{"formula": "Si2Ge3", "sg": "#160", "case": "pressurized to 6 GPa", "xc": "DFT (PBEsol)", "calculated smallest direct gap [eV]": 0.899}